DFT (r2SCAN) run on SnSi3C4 (P-43m), -1.2% uniaxial strain along [111] finished: lowest optical phonon frequency at Γ (imaginary shown as negative) = 228.3 cm⁻¹, mean electronic dielectric constant ε∞ = 7.316, direction-averaged n(0) = 2.705
MACE-MPA-0 (machine-learned potential) run on AgCu2Ga (F-43m), fixed AgCu2Al cell finished: lowest optical phonon frequency at Γ (imaginary shown as negative) = 116.3 cm⁻¹
DFT (PBE) run on NbP (I4_1md), (100) biaxial strain, ε∥ = -4.5%, ε⊥ = 0 finished: lowest optical phonon frequency at Γ (imaginary shown as negative) = 199.2 cm⁻¹
DFT (PBEsol) run on CdHgSSe (P3m1) finished: lowest optical phonon frequency at Γ (imaginary shown as negative) = 28.19 cm⁻¹
PET-MAD-S 1.6 (machine-learned potential) run on CuPt-type InGaP2 finished: lowest optical phonon frequency at Γ (imaginary shown as negative) = 65.78 cm⁻¹
DFT (PBEsol) run on ScSbO4 (P-4m2) finished: lowest optical phonon frequency at Γ (imaginary shown as negative) = -141.5 cm⁻¹
DFT (PBE) run on CaGa2P2 (P63/mmc) finished: lowest optical phonon frequency at Γ (imaginary shown as negative) = 55.59 cm⁻¹
Stillinger-Weber (force field) run on CdHgZnTe3 (P3m1) finished: lowest optical phonon frequency at Γ (imaginary shown as negative) = 38.70 cm⁻¹
DFT (PBEsol) run on NbMoN2 (P-6m2), at 5 GPa finished: lowest optical phonon frequency at Γ (imaginary shown as negative) = 190.6 cm⁻¹
PET-MAD-S 1.6 (machine-learned potential) run on YGaN2 (R-3m) finished: lowest optical phonon frequency at Γ (imaginary shown as negative) = 95.54 cm⁻¹
GFN1-xTB (tight binding) run on GeSi3 (P3m1), +3% isotropic strain within the (0001) plane finished: lowest optical phonon frequency at Γ (imaginary shown as negative) = 78.53 cm⁻¹
MACE-MPA-0 (machine-learned potential) run on Ga3AlN2Sb2 (Cmm2) (remark: doubtful: it relaxed to a cell whose proportions differ from the given one's by over 8%) finished: lowest optical phonon frequency at Γ (imaginary shown as negative) = -46.68 cm⁻¹